Simulation summary

monoclinic Co3RuAl2 in Cm, No. 8 was studied in DFT-PBEsol, where its average Ru-site bond length (12 nearest neighbors) equals 2.589 Å.